Calculations on S diffusion along the coincidence interface of Cu(111) with two sheets of graphene (lattice-matched at 12:13 surface cells with a 16.1° twist, mismatch strain of -1.5% and -1.5% taken up by graphene) with RPBE+D4 (remark: the same calculation in r2SCAN missed its lab check; an idealized interface) yield a substitutional sulfur energy relative to the most stable sulfur state there of 0.00 eV, a relative stability of the S_Cu–V_Cu pair (energy above the most stable S state there) of 0.77 eV and a ΔE$_{int}$ for S (interstitial or interstitialcy, relative to the most stable S state there) of 1.07 eV.
Calculations on sulfur diffusion along the CSL heterointerface of Cu(111) and Al-terminated α-phase Al$_2$O$_3$(0001) (13:4 heterointerface supercell, azimuthal angle 13.9°, misfit strain of -4.2% and -4.2% accommodated in Al$_2$O$_3$) with RPBE (remark: the same calculation in r2SCAN missed its lab check; an idealized interface; the cell's two interfaces act on each other across the thin layer) yield a substitutional sulfur energy relative to the most stable sulfur state there of 0.22 eV.
Calculations on S diffusion along the Ir(111)/N-terminated TiN(111) coincidence interface (16:13 heterointerface supercell, azimuthal angle 13.9°, misfit strain of 0.8% and 0.8% accommodated in TiN) with RPBE (remark: the same calculation in r2SCAN missed its lab check; an idealized interface) yield a substitutional sulfur energy relative to the most stable sulfur state there of 0.06 eV, a relative stability of the S_Ir–V_Ir pair (energy above the most stable S state there) of 0.23 eV and a ΔE$_{int}$ for S (interstitial or interstitialcy, relative to the most stable S state there) of 0.00 eV.